| formula | space group | system | method | net magnetization [μB per atom] |
|---|---|---|---|---|
| Sr2MgReO6 | Fm-3m, cubic | [001], [110] shear strain component = +3.6% | PBEsol | 0.09 |
| cubic TiF3 | - | - | WC | 0.25 |